Calculated properties

- wurtz-kesterite Li₂ZnSnSe₄, Zn_Sn defect: r2SCAN with HSE06 band edges (remark: further charges may be stable) E_ZPL (electron capture, initial charge -1) 1.10 eV, lattice relaxation energy for electron capture by the -1 charge state 0.60 eV, average vibrational quantum for electron capture by a centre of charge -1 24 meV, lower bound on the Huang–Rhys factor S for electron capture in charge state -1 25.3, classical electron capture barrier ΔE_b (initial charge -1) 0.11 eV, peak emission energy E_em for electron capture at charge -1 (if radiative) 0.50 eV
- Li₄TaNb₃O₁₂ (space group R3), Li_Nb defect, site 3a at 0 0 0.11: r2SCAN with HSE06 band edges (remark: further charges may be stable) unpaired-electron count n_unp at a net charge of +1 1, unpaired-electron count n_unp at a net charge of 0 0.00, unpaired-electron count n_unp at a net charge of -4 0.00
- Al₀.₆₃₃Ru₀.₃₆₇As (space group F-43m), random mixed crystal: r²SCAN average Al–As nearest-neighbor distance 2.46 angstrom, average Ru–As nearest-neighbor distance 2.37 angstrom
- LaFe4Al8 (space group I4/mmm), (100) surface, ending in Al over Al and 4 Fe: r²SCAN work function φ 4.46 eV
- MgB2O4 (space group C2/c), (110) surface, ending in O over B: r²SCAN surface energy per unit area 0.70 J m⁻²
- Nb₂Pd₃S₈ (space group Pbam), (010) slab, terminated by S over Pd and S, from the bulk band edges: HSE06 electron affinity (EA) 4.98 eV
- NaP (sodium monophosphide) (space group P2₁2₁2₁), O_P defect, site 4a at 0.15 0.18 0.12: DD-RSH-CAM (+/0) charge transition level above the VBM 0.40 eV, donor ionization energy (+/0) 1.39 eV, acceptor ionization energy (0/-) 0.95 eV, (0/-) charge transition level below the CBM 0.85 eV
- LaCuAl₃ (space group I4mm), (001) slab, terminated by La over Al: r²SCAN work function φ 2.69 eV
- Ba2Sn (space group Pnma), interstitial Ba, in the growth that favours it most: r2SCAN with HSE06 band edges E_form at the VBM (q = +2) 0.88 eV, E_form at the VBM (q = +1) 1.23 eV, E_form at the VBM (q = 0) 1.59 eV
- luzonite-type In₃GaAs₄ (space group P-43m), (100) slab, terminated by a half-occupied layer of In over 2 As: r2SCAN+rVV10 mean in-plane tensile surface stress 0.4 N/m
- CuGa₂O(SeO₃)₃ (space group Pmna), (001) slab, terminated by O over Se, from the bulk band edges: r²SCAN ionisation energy 5.71 eV
- triclinic samarium orthoborate, Zr_Sm defect, site 2i at 0.44 0.22 0.81: r2SCAN with HSE06 band edges emission linewidth at 300 K for hole capture by the 0 charge state 0.74 eV
- KMnHP3O10 (space group C2/c), (10-1) surface, ending in O (out of PO) over P (out of PO) and 2 O, from the bulk band edges: r2SCAN+U ionisation energy 7.66 eV
- ScTi₂ (space group Cmcm), (110) slab, terminated by Ti over Sc: r²SCAN surface energy per unit area 1.62 J m⁻²
- BaZnAsF (space group P4/nmm), V_Zn defect, in the growth that favours it most: r2SCAN with HSE06 band edges E_form (E_F at midgap) 1.00 eV
- SrSnO₃ (strontium tin oxide) (space group Imma), La_Sr defect, in the growth that favours it most: r2SCAN with HSE06 band edges (remark: further charges may be stable; The perfect crystal gains by a distortion that a defect or a carrier set off in another calculation, so it is probably unstable at 0 K, and these numbers are for the undistorted form) E_form (E_F at midgap) -1.33 eV
- CaCu₂S₂ (space group P-3m1), (10-12) slab, terminated by S over Cu: r²SCAN E_SS − E_V (filled surface states) 0.16 eV, mean in-plane tensile surface stress 0.3 N/m
- Y₂MgSi₂ (space group P4/mbm), (100) slab, terminated by Si over Y: r²SCAN work function φ 3.83 eV
- cubic Co₂NbSn: r²SCAN magnetisation μ_0M 0.60 T, DOS spin polarization at E_F 93 %; vs lab value: saturation moment per atom 0.13 μB (L2_1)
- triclinic ruthenium tetraphosphide, V_P defect, site 2i at 0.27 0.43 0.45: HSE06 (remark: further charges may be stable) (+/0) charge transition level above the VBM 0.68 eV, donor ionization energy (+/0) 1.24 eV, acceptor ionization energy (0/-) 1.09 eV, (0/-) charge transition level below the CBM 0.84 eV, (-/2-) charge transition level above the VBM 1.51 eV, (-/2-) charge transition level below the CBM 0.42 eV
- baddeleyite-type hafnium(IV) oxide, F_O-C_O complex: r²SCAN (remark: C_O–F_O(+5) may not be converged) metastable (6+/5+) charge transition level above the VBM 0.48 eV
- LiMnPO₄ (lithium manganese(II) phosphate) (space group Cmcm), (011) slab, terminated by Li over 4 O, P and 2 Mn: r2SCAN+U calculated surface band gap 3.65 eV
- Cu₂CdSiSe₂S₂ (space group C2), (100) slab, terminated by a half-occupied layer of Cu over SeS: r²SCAN mean in-plane tensile surface stress 0.0 N/m
- SrLaRh₄ (space group F-43m), (100) slab, terminated by a half-occupied layer of Sr over 2 Rh: r²SCAN work function φ 3.02 eV
- CsUVO6 (space group P21/c), (100) surface, ending in Cs over O, from the bulk band edges: HSE06 electron affinity (EA) 2.39 eV
- YBiO₃ (space group R3c), Sn_Bi defect: r2SCAN with HSE06 band edges (+/-) charge transition level above the VBM 2.51 eV, (+/-) charge transition level below the CBM 1.79 eV
- AuSb2F12 (space group P-1), (001) surface, ending in F over F and SbF, from the bulk band edges: r2SCAN+rVV10 ionisation energy 9.63 eV
- Rb₂PdSe₂ (space group Immm), (001) slab, terminated by Rb over PdSe₂, from the bulk band edges: r2SCAN+rVV10 electron affinity (EA) 1.21 eV
- In₂Ti₂O₇ (space group C2/m), Mg_In defect: r2SCAN with HSE06 band edges acceptor ionization energy (0/-) 1.01 eV, (0/-) charge transition level below the CBM 3.85 eV
- wurtzite AlN (space group P63mc), O on N's site next to a vacancy of N: HSE06 metastable (3+/2+) charge transition level above the VBM 0.43 eV, metastable (3+/2+) charge transition level below the CBM 5.17 eV
- La₂Co₃NiP₄ (space group P-4m2), (001) slab, terminated by a half-occupied layer of La over P: r²SCAN work function φ 1.80 eV
- BiInTe2 (space group R3m), N on Te's site, site 3a at 0 0 0.41: HSE06 (remark: The perfect crystal gains by a distortion that a defect or a carrier set off in another calculation, so it is probably unstable at 0 K, and these numbers are for the undistorted form) acceptor ionization energy (0/-) 0.00 eV, (0/-) charge transition level below the CBM 0.15 eV